Crystal	Space group	Case	Functional	Remark	ΔEf [eV]
Pt2 Sc3 Zn9	C2/m, monoclinic	neutral v_{Zn} center (8-fold site), 28-atom supercell, referenced to the pure elements	HSE06	doubtful: it includes the strain energy of another functional's geometry	0.7
Ca2 Ga1 Pt4 Sn3	P4̄m2, tetragonal	neutral v_{Ca} center, 30-atom supercell, referenced to the pure elements	r²SCAN+SOC	doubtful: it includes the strain energy of another functional's geometry	3.4
ZrSc3N4	Pm-3m	neutral N vacancy (next to 4 Sc and 2 Zr), 32-atom cell, from the pure elements	r²SCAN	-	4.5
Cd4 S4 Te1 Zn1	Imm2, orthorhombic	neutral Cdᵢ center, 30-atom supercell, referenced to the pure elements	LDA	doubtful: it includes the strain energy of another functional's geometry	1.8
B1 La2 Pd4 Pt2	I4/mmm, tetragonal	neutral Nᵢ center, 36-atom supercell, referenced to the pure elements	HSE06	doubtful: it includes the strain energy of another functional's geometry	0.2
Cd2 Se3 Te1 Zn2	Pm, monoclinic	neutral Liᵢ center, 32-atom supercell, referenced to the pure elements	r²SCAN	-	0.1
Al3 As2 P1	C2, monoclinic	neutral v_{P} center, 48-atom supercell, referenced to the pure elements	GGA-PBEsol	-	4.0
Hf2 N4 Nb1 Zr1	Pmm2, orthorhombic	neutral v_{N} center (site 4 of 4), 32-atom supercell, referenced to the pure elements	r²SCAN+SOC	doubtful: it includes the strain energy of another functional's geometry	3.7
Ba3 Hf2 O9 Zr1	P3̄m1, trigonal	neutral v_{O} center (next to 1 Hf and 1 Zr), 45-atom supercell, referenced to the pure elements	r²SCAN+D3(BJ)-ATM	-	7.1
At6 V1 Zr1	P3̄1m, trigonal	neutral Zrᵢ center, 24-atom supercell, referenced to the pure elements	r²SCAN+rVV10	doubtful: it includes the strain energy of another functional's geometry	0.8
Ag2Cu7	P-31m	neutral Ag vacancy, 27-atom cell, Ag-rich	GGA-PBEsol	-	0.5
Ga2AlN2As	Pm	neutral As interstitial, 24-atom cell, from the pure elements	GGA-PBEsol	-	4.3
Ni4 Rh1 Ta1	F4̄3m, cubic	neutral Rh_{Ni} center, 24-atom supercell, referenced to the pure elements	r²SCAN	-	0.4
C5 Hf2 Nb1 Ti2	R3̄m, rhombohedral	neutral v_{Ti} center, 40-atom supercell, referenced to the pure elements	r²SCAN	-	8.4
Lu2 Te3	Fddd, orthorhombic	neutral Hᵢ center, Te-rich environment, 40 atoms per supercell	r²SCAN+D3(BJ)	doubtful: it includes the strain energy of another functional's geometry	1.6
Al16 Rh7 Ti6	Fm3̄m, cubic	neutral v_{Ti} center, 29-atom supercell, referenced to the pure elements	HSE06	doubtful: it includes the strain energy of another functional's geometry	3.0